Simulation summary

[r2SCAN+DMFT on the frontier bands at 600 K] orthorhombic YMoO3 (space group Pnma): instantaneous local magnetic moment along one axis from DMFT on the frontier bands = 2.96 Bohr magnetons